Simulation summary

r²SCAN+SOC predicts that intermetallic YCd3 in Cmcm (structure optimized with r2SCAN, axes chosen so that b > a > c) has a ballistic conductance per area (across the (111) plane) of 0.516 ×10¹⁵ S/m².
DFT-PBEsol gives the sodium calcium tantalum oxide Na2Ca2Ta3O10 in I4/mmm (structure optimized with r2SCAN) a ballistic conductance per area (across the (001) plane) of 0.00277 ×10¹⁵ S/m², a ballistic conductance per area (across the (100) plane) of 0.189 ×10¹⁵ S/m², a ballistic conductance per area (across the (110) plane) of 0.194 ×10¹⁵ S/m², a ballistic conductance per area (across the (101) plane) of 0.187 ×10¹⁵ S/m² and a ballistic conductance per area (across the (111) plane) of 0.193 ×10¹⁵ S/m².
r²SCAN+SOC gives SrGa2H2 in P-3m1 (r2SCAN structure) (remark: its Fermi surface is small, so slight doping could change this greatly) a ballistic conductance per area (across the (0001) plane) of 0.0374 ×10¹⁵ S/m², a ballistic conductance per area (across the (10-10) plane) of 0.0437 ×10¹⁵ S/m², a ballistic conductance per area (across the (11-20) plane) of 0.0432 ×10¹⁵ S/m² and a ballistic conductance per area (across the (10-11) plane) of 0.0409 ×10¹⁵ S/m².
RPBE gives the niobium boride Nb2B3 in Cmcm (remark: not checked against measurements) a ballistic conductance per area (across the (111) plane) of 0.721 ×10¹⁵ S/m² and a ballistic conductance per area (mean over all planes) of 0.688 ×10¹⁵ S/m².
DFT-r2SCAN gives AlB2-type BaGa2 (structure optimized with r2SCAN) a ballistic conductance per area (across the (0001) plane) of 0.134 ×10¹⁵ S/m², a ballistic conductance per area (across the (10-10) plane) of 0.334 ×10¹⁵ S/m², a ballistic conductance per area (across the (11-20) plane) of 0.331 ×10¹⁵ S/m² and a ballistic conductance per area (across the (10-11) plane) of 0.290 ×10¹⁵ S/m².
r²SCAN+SOC gives the niobium sulfide NbS in P-6m2 (remark: not checked against measurements) a ballistic conductance per area (across the (0001) plane) of 1.07 ×10¹⁵ S/m², a ballistic conductance per area (across the (10-10) plane) of 0.811 ×10¹⁵ S/m², a ballistic conductance per area (across the (11-20) plane) of 0.815 ×10¹⁵ S/m², a ballistic conductance per area (across the (10-11) plane) of 0.939 ×10¹⁵ S/m² and a ballistic conductance per area (mean over all planes) of 0.908 ×10¹⁵ S/m².
DFT-HSE06 gives SrPt3Al2 in P6/mmm (remark: not checked against measurements; the lattice has imaginary phonons at 295 K in one or more functionals) a ballistic conductance per area (across the (0001) plane) of 0.737 ×10¹⁵ S/m², a ballistic conductance per area (across the (10-10) plane) of 0.247 ×10¹⁵ S/m², a ballistic conductance per area (across the (11-20) plane) of 0.260 ×10¹⁵ S/m², a ballistic conductance per area (across the (10-11) plane) of 0.622 ×10¹⁵ S/m² and a ballistic conductance per area (mean over all planes) of 0.466 ×10¹⁵ S/m².
DFT-r2SCAN predicts that intermetallic La2Ni3 in Cmce (after r2SCAN structural relaxation, unit cell with a < c < b) has a ballistic conductance per area (across the (111) plane) of 0.461 ×10¹⁵ S/m².
DFT-r2SCAN gives B33 TiNi (after r2SCAN structural relaxation, unit cell with a < c < b) a ballistic conductance per area (across the (111) plane) of 0.404 ×10¹⁵ S/m².
r²SCAN+SOC predicts that the calcium germanide CaGe in Cmcm (structure optimized with r2SCAN, axes chosen so that b > a > c) has a ballistic conductance per area (across the (111) plane) of 0.283 ×10¹⁵ S/m².
DFT-HSE06 gives NbNiAs in Pnma (r2SCAN structure, axes b < a < c) a ballistic conductance per area (across the (001) plane) of 0.142 ×10¹⁵ S/m², a ballistic conductance per area (across the (100) plane) of 0.134 ×10¹⁵ S/m², a ballistic conductance per area (across the (010) plane) of 0.136 ×10¹⁵ S/m², a ballistic conductance per area (across the (110) plane) of 0.138 ×10¹⁵ S/m², a ballistic conductance per area (across the (101) plane) of 0.144 ×10¹⁵ S/m² and a ballistic conductance per area (across the (011) plane) of 0.138 ×10¹⁵ S/m².
DFT-r2SCAN gives intermetallic BaPt2Cd4 in P42/mnm (structure optimized with r2SCAN) a ballistic conductance per area (across the (001) plane) of 0.475 ×10¹⁵ S/m², a ballistic conductance per area (across the (100) plane) of 0.366 ×10¹⁵ S/m², a ballistic conductance per area (across the (110) plane) of 0.378 ×10¹⁵ S/m², a ballistic conductance per area (across the (101) plane) of 0.482 ×10¹⁵ S/m² and a ballistic conductance per area (across the (111) plane) of 0.474 ×10¹⁵ S/m².